DFT results

Task: estimate the optPBE-vdW result for the CrV5W4(101) surface [P4/mmm] (11.8 Å thick film).
Answer: electron work function 4.11 eV

Q: What does DFT (PBEsol) give for the Ba3Ga4Si2(110) surface [C2/m] (8.1 Å thick film)?
A: The electron work function is 3.31 eV.

Task: estimate the HSE06 hybrid DFT result for the Ag3AuLa3(100) surface [Imm2] (9.3 Å thick film).
Answer: electron work function 3.06 eV

Task: estimate the DFT-LDA result for a freestanding sheet of AcOSbSe2 [P4/nmm] (2L).
Answer: electron work function 5.19 eV

Task: estimate the rev-vdW-DF2 result for a freestanding sheet of NbSe8Zr3 [R-3m] (layer count 1) (remark: doubtful).
Answer: electron work function 5.34 eV

Task: estimate the vdW-DF result for a (001) film of NbIr (about 10 Å thick, with Ta for the outermost Nb).
Answer: electron work function 3.95 eV

Q: What does rev-vdW-DF2 give for a (110) film of YZr2Ga (about 8 Å thick (on the ordered crystal's own axes), with Ta for the outermost Zr)?
A: The electron work function is 3.64 eV.

Task: estimate the HSE06 hybrid DFT result for a freestanding sheet of Sb3Se4 (remark: doubtful).
Answer: electron work function 4.55 eV

Task: estimate the DFT (PBEsol) result for the Cu2Hf(10-11) surface [P6/mmm] (6.7 Å thick film).
Answer: electron work function 4.09 eV

Task: estimate the DFT (PBEsol) result for the Rh2RuZr3(10-10) surface [P-3m1] (11.9 Å thick film).
Answer: electron work function 3.75 eV

Task: estimate the DFT (PBEsol) result for neutral I on the Cu site in a sheet of CuI (36 atoms/cell) (remark: doubtful: a label or description may not fit the structure that was computed).
Answer: electron work function 4.80 eV

Task: estimate the DFT (PBEsol) result for the Ca5Sr3(11-20) surface [R-3m] (8.0 Å thick film).
Answer: electron work function 2.71 eV